DFT results

formula & symmetry & theory & remark & result \\
\hline
C6H6Br2Cl2CuN4 & P2_1/c, No. 14 & r²SCAN+rVV10 & - & hole effective mass along the a axis 1.1 mₑ \\
MgCdS2 & C2/m & r²SCAN shifted to the HSE06 gap & - & refractive index at 20° from [001] at a wavelength of 589 nm 2.27; refractive index along the b axis at 589 nm 2.28; real part of the refractive index at 589 nm with the electric field 53° off the a axis 2.33 \\
PrVGe3 (praseodymium vanadium germanide) & P6_3/mmc, No. 194 & r2SCAN & - & number of electrons in occupied 4p states per Ge atom 2.8; occupied Ge 4p band center relative to the Fermi level -3.12 eV \\
La2Rh6P (lanthanum rhodium phosphide) & Fm-3m, No. 225 & r2SCAN & - & unscreened plasma energy of the conduction electrons 4.28 eV; energy of the lowest-lying plasmon 11.71 eV; plasmonic quality factor −ε1/ε2 at 633 nm 0.00; αs (opaque sample) 46 %; luminous transmittance of a 10 nm thick film 32 %; average imaginary part of the interband relative permittivity (800–2500 nm) 25 \\
LaRu2Al2B (lanthanum ruthenium aluminum boride) & P4/mmm, No. 123 & r2SCAN & - & bulk modulus 139 GPa \\
Sc2Au intermetallic & P-62m, No. 189 & r2SCAN & - & scandium 3d density of states at the Fermi energy per eV per scandium atom 0.67; gold 5d density of states at the Fermi energy per eV per gold atom 0.048 \\
BaMnVF7 (barium manganese vanadium fluoride) & C2/c, No. 15 & r²SCAN+U & - & on-site magnetic moment m_Mn 4.17 μB \\
LiMgPdSn-type CoFeMnSi & - & r2SCAN & - & reflectance at 450 nm 54 %; reflectance at 550 nm 57 %; reflectance at 633 nm 55 %; reflectance at 650 nm 54 % \\
CuRbSbCl6 & P1, No. 1 & r²SCAN+rVV10 & - & conduction-band density-of-states effective mass 13 mₑ; electron effective density of states (Nc) at 300 K 1.2e+21 per cm³; CB1–CB2 separation within the CBM spin channel 2.27 eV; effective mass (holes) 11 mₑ; effective hole mass for density of states calculations 8.8 mₑ; effective density of states in the valence band at 300 K 6.6e+20 per cm³ \\
C24H38N4NiO4P2S4 & P-1, No. 2 & r²SCAN+rVV10 & - & on-site magnetic moment m_Ni 1.48 μB \\
Ni2Mn3SbP6O24 & P1, No. 1 & r²SCAN+U & - & stiffness coefficient c11 209 GPa; stiffness coefficient c12 92.0 GPa; stiffness coefficient c13 105 GPa; stiffness coefficient c22 207 GPa; stiffness coefficient c23 115 GPa; stiffness coefficient c33 200 GPa \\
Li2TlTaS4 & I-42m & r2SCAN & - & distance between the nearest tantalum and sulfur atoms 2.28 Å; distance between the nearest lithium and sulfur atoms 2.55 Å; distance between the nearest thallium and sulfur atoms 3.18 Å \\
perovskite-type NbRbO3 & Amm2, No. 38 & r2SCAN & - & energy spacing of the two uppermost valence bands 0.04 eV \\
NbCuSi (niobium copper silicide) & Pnma, No. 62 & r2SCAN & - & niobium 4d density of states at the Fermi energy per eV per niobium atom 0.24; copper 3d density of states at the Fermi energy per eV per copper atom 0.034; silicon 3p density of states at the Fermi energy per eV per silicon atom 0.040 \\
Y5Ge3C & P6_3/mcm, No. 193 & r2SCAN & - & resistivity–mean free path product along the worst axis 72.9 ×10⁻¹⁶ Ω m² \\
NpS3 (neptunium sulfide) & P2_1/m, No. 11 & HSE06 & - & calculated band-gap energy 1.32 eV \\
Sr2CuF8 & P-1 & r2SCAN & - & bulk modulus 36 GPa \\
Sc5ZrAl6 intermetallic & Immm, No. 71 & r2SCAN & - & real part of the dielectric function at 633 nm -0.06; imaginary part of the relative permittivity at 633 nm 30 \\
FrAmW2O8 (francium americium tungsten oxide) & P-1, No. 2 & r²SCAN+U & - & enthalpy of formation -2.53 eV per atom \\
UNpMnFe & F-43m & r2SCAN & - & enthalpy of formation -0.06 eV per atom \\
Mg5Pd4Ag intermetallic & P4/mmm, No. 123 & r2SCAN & metallic, and in good metals electrons carry most of the heat & B/G ratio 3.42; longitudinal wave velocity 4.40 km/s; transverse sound velocity 2.02 km/s; average acoustic velocity 2.28 km/s; θD 268 K; minimum lattice thermal conductivity κ_min 0.73 W m⁻¹ K⁻¹ \\
Zr2CuZn2 intermetallic & C2/m, No. 12 & r2SCAN & - & enthalpy of formation -0.22 eV per atom \\
Cs3PO3S & P2_1/m, No. 11 & r²SCAN shifted to the HSE06 gap & - & absorption threshold for vertical transitions at α = 1 μm⁻¹ 5.28 eV; calculated optical absorption onset relative to Eg 0.25 eV; absorption threshold for vertical transitions at α = 10 μm⁻¹ 5.57 eV; direct optical absorption coefficient α at λ = 589 nm 0.00 per μm; ideal solar cell efficiency η (thickness L = 0.5 μm, direct absorption) 0.0 % \\
Tl3NbSe4 (thallium niobium selenide) & I-43m, No. 217 & r²SCAN+rVV10 & - & first-order pressure coefficient of the electronic gap -126 meV/GPa; calculated volume deformation potential of the band gap aV 3.28 eV; calculated hydrostatic deformation potential of the lowest direct gap (dE/d ln V) 3.28 eV; bulk modulus under hydrostatic loading 26.0 GPa \\